Calculated properties

Within DFT (r2SCAN), CsCdAl2As3 (Ama2, orthorhombic) is found to have a density ρ of 4.61 g/cm^3, an energy relative to the most stable decomposition products of 22 meV/atom and an energy of cohesion of 3.08 eV per atom.